- gaseous SiH3SiH2: ωB97M-V//ωB97X-D3(BJ) ground-state spin multiplicity 2
- gas-phase dissociative ionization e⁻ + Te(vinyl)Cl → Te(vinyl)⁺ + Cl + 2 e⁻: r2SCAN-D4//ωB97X-D3(BJ) (remark: not checked against measurements) thermochemical threshold energy at 0 K 10.78 eV
- ZnO (P63mc) with Y on 6.25% of the Zn sites (2.6×10²¹ cm⁻³), periodic array of neutral dopants, at the undoped r2SCAN lattice, no spin-orbit coupling: HSE06 on r2SCAN geometries (remark: this method missed its lab check) calculated change in the band gap (undoped host with as many electrons in jellium) -0.273 eV, rise of the absorption edge (undoped host with as many electrons in jellium) 1.819 eV, optical effective mass (undoped host with as many electrons in jellium) 0.531 m_e, unscreened plasma energy (undoped host with as many electrons in jellium) 2.62 eV
- amorphous phase of In-Ga-Zn-O with 1:3:2 cation stoichiometry, H atom (neighbours Ga at 1.71 Å (which has 4 O), In at 2.00 Å (4 O); nearest O at 2.52 and 2.66 Å) at an O vacancy holding one H (charge +1; as H on metal; the missing O was bonded to 1 In and 2 Ga; nearest metals Ga at 1.8 Å, In at 2.1 Å, Ga at 2.8 Å, Ga at 3.2 Å and Ga at 3.2 Å): LAK on r2SCAN geometries (remark: such values missed their lab check, which had only other elements; a learned potential made the glass) quadrupole coupling C_Q of ²H 0.044 MHz, field-gradient asymmetry η 0.62